Task: estimate the r²SCAN+rVV10 result for LiTl₂AgSe₄ (#82).
Answer: barycentre of the filled part of the Se 4p band referenced to the valence band edge Ev -2.21 eV

Q: What does r2SCAN give for Dy₂CF₂ (#164) (remark: 4f levels left out)?
A: The energy above the ground-state hull is 0.0 meV per atom and the volumetric mass density is 8.55 g/cc.

Q: What does r2SCAN give for hexagonal Mn3Ge (P63/mmc)?
A: The ħω_p (intraband, unscreened) is 3.04 eV, the position of the lowest plasmon resonance is 16.94 eV, the solar energy absorption of an opaque layer is 45 %, the T_vis of a 10 nm film is 25 % and the mean imaginary dielectric constant ε₂ due to interband transitions at wavelengths of 800 to 2500 nm is 37.

Q: What does r2SCAN give for MgIrP (P21/c)?
A: The modulus of rigidity is 62.6 GPa, the Young's modulus of elasticity is 160 GPa, the Poisson's ratio is 0.28, the volumetric mass density is 8.86 g/cc, the bulk modulus of elasticity is 117 GPa and the universal anisotropy is 0.47.

Q: What does r²SCAN+rVV10 give for Tl2CrUSe4 (P2/m)?
A: The net magnetization is 0.75 Bohr magnetons per atom.

Q: What does r²SCAN+rVV10 give for RbAgH₂Br₄ (#23)?
A: The ΔHf is -0.73 eV/atom.

Task: estimate the r2SCAN result for MgPd₂ (#62).
Answer: plasma frequency ωp 4.54 eV, r.m.s. Fermi speed 7.67 ×10⁵ m/s, bulk resistivity × electron mean free path 19.0 ×10⁻¹⁶ Ω m², lowest Drude plasma frequency 3.62 eV, maximum plasma frequency 4.98 eV and resistivity–mean free path product along the best axis 15.4 ×10⁻¹⁶ Ω m²

Task: estimate the r²SCAN+rVV10 result for SrCaPdAl (#160).
Answer: B0 28 GPa

Task: estimate the r²SCAN+SOC result for CsRbPdH₂ (#160).
Answer: r2SCAN-calculated gap including spin-orbit effects 2.13 eV

Task: estimate the r2SCAN result for Sc₅Si₃ (#140).
Answer: V/N 19.6 Å³ per atom

Task: estimate the r²SCAN+rVV10 result for NiTeSe (#156).
Answer: mean atoms-in-molecules (AIM) basin volume for Ni 11.6 Å3, mean atoms-in-molecules (AIM) basin volume for Te 25.9 Å3 and mean atoms-in-molecules (AIM) basin volume for Se 23.0 Å3

Q: What does r2SCAN give for Ra₂MnZn₂As₂O₂ (#139)?
A: The unsigned quadrupole coupling constant (QCC) of As is 4.84 MHz, the position of the highest-frequency peak in the arsenic NQR spectrum is 2.42 MHz, the principal EFG component Vzz at the O site is 5.27 ×10²¹ V/m², the quadrupole asymmetry parameter for oxygen is 0.73, the unsigned quadrupole coupling constant (QCC) of O is 3.26 MHz and the position of the highest-frequency peak in the oxygen NQR spectrum is 0.903 MHz.

Q: What does r2SCAN give for ScTiNi₂Sn₂ (#160)?
A: The ΔHf is -0.61 eV/atom.

Q: What does HSE06 give for C₂₂H₁₈Cl₂N₂Pd (#2)?
A: The theoretical Eg is 3.89 eV.

Task: estimate the r2SCAN result for LaZrIn₆ (#123).
Answer: average La Bader charge 1.21 e, average Zr Bader charge 1.13 e and average In Bader charge -0.39 e

Task: estimate the r2SCAN result for Sr₂Pd₅Si₃ (#72).
Answer: plasma frequency ωp 3.08 eV, r.m.s. Fermi speed 4.13 ×10⁵ m/s, bulk resistivity × electron mean free path 23.0 ×10⁻¹⁶ Ω m², lowest Drude plasma frequency 2.32 eV, maximum plasma frequency 3.97 eV and resistivity–mean free path product along the best axis 14.6 ×10⁻¹⁶ Ω m²

Task: estimate the HSE06 result for Nd(HF)(BF4)2F (P21/m) (remark: 4f levels left out).
Answer: theoretical min. direct gap 10.07 eV

Q: What does r2SCAN give for BaPbBr₂F₂ (#99)?
A: The ab-plane hole mass is 2.5 m_0 and the hole mass parallel to the c-axis is 13 m_0.

Task: estimate the r2SCAN result for CoRuIr (#44).
Answer: nearest-neighbour Ru–Ir distance 2.59 Å and nearest-neighbour Co–Ru distance 2.61 Å

Q: What does r2SCAN give for Ca₃PdAg₂ (#123)?
A: The ΔHf is -0.41 eV/atom.

Q: What does r2SCAN give for ZrTaFe (#38)?
A: The V/N is 17.5 Å³ per atom.

Task: estimate the HSE06 result for RbAgAc₂F₈ (#47).
Answer: theoretical Eg 5.41 eV

Q: What does r2SCAN give for SrIrPdGa₂ (#129)?
A: The volume-specific absorption cross-section σ_abs/V of a small sphere in H₂O (400–700 nm) is 22 μm²/μm³ and the volume-specific absorption cross-section σ_abs/V of a small sphere in H₂O (700–1350 nm) is 5.7 μm²/μm³.

Q: What does r2SCAN give for HfNi₃Zn₉ (#12)?
A: The CIELAB lightness L* is 79, the CIE 1976 a* coordinate is 2, the b* coordinate in CIELAB colour space is 3 and the CIELAB chroma is 4.

Task: estimate the r2SCAN result for Co5Ga (C2/m) (remark: metallic, and in good metals electrons carry most of the heat).
Answer: Wiedemann–Franz estimate of the electron thermal conductivity in PBEsol at 300 K 110 W/(m K), Pugh ratio (K/G) 2.56, longitudinal wave velocity 5.66 km s⁻¹, speed of sound (transverse waves) 2.87 km s⁻¹, average elastic wave velocity vm 3.22 km s⁻¹, TD 427 K and κ_min 1.3 W/(m K)

Q: What does r2SCAN give for Ti₁₀NiSnSb₄ (#97)?
A: The Ti 3d contribution to N(EF) in states per eV per Ti atom is 0.97, the Ni 3d contribution to N(EF) in states per eV per Ni atom is 0.67, the Sn 5s contribution to N(EF) in states per eV per Sn atom is 0.011, the Sn 5p contribution to N(EF) in states per eV per Sn atom is 0.14, the Sb 5s contribution to N(EF) in states per eV per Sb atom is 0.005 and the Sb 5p contribution to N(EF) in states per eV per Sb atom is 0.049.

Q: What does r2SCAN give for Sc4BiAs2 (Cmcm)?
A: The CIELAB lightness L* is 71, the CIE 1976 a* coordinate is -3, the b* coordinate in CIELAB colour space is 1 and the CIELAB chroma is 3.

Q: What does r²SCAN+U give for MgNbMoO₆ (#102)?
A: The unsigned quadrupole coupling constant (QCC) of Nb is 72.5 MHz, the position of the highest-frequency peak in the niobium NQR spectrum is 11.2 MHz, the principal EFG component Vzz at the Mo site is 1.47 ×10²¹ V/m², the quadrupole asymmetry parameter for molybdenum is 0.80, the unsigned quadrupole coupling constant (QCC) of Mo is 0.782 MHz and the position of the highest-frequency peak in the molybdenum NQR spectrum is 0.214 MHz.

Task: estimate the r2SCAN result for CaCu2In4 (Pnma).
Answer: Ca 3d contribution to N(EF) in states per eV per Ca atom 0.30, Cu 3d contribution to N(EF) in states per eV per Cu atom 0.070, In 5s contribution to N(EF) in states per eV per In atom 0.074 and In 5p contribution to N(EF) in states per eV per In atom 0.32

Task: estimate the r2SCAN result for Sr2Pt2In (C2/c).
Answer: real part of the relative permittivity at 633 nm -2.6 and imaginary part of the dielectric function at 633 nm 16

Q: What does r2SCAN give for Cs2RbBiF6 (Fm-3m)?
A: The nearest-neighbour Bi–F distance is 2.25 Å, the nearest-neighbour Rb–F distance is 2.65 Å and the nearest-neighbour Cs–F distance is 3.47 Å.

Q: What does r2SCAN give for CaAg2Ga4 (C2/m)?
A: The average Ca Bader charge is 1.37 e, the average Ag Bader charge is -0.33 e and the average Ga Bader charge is -0.18 e.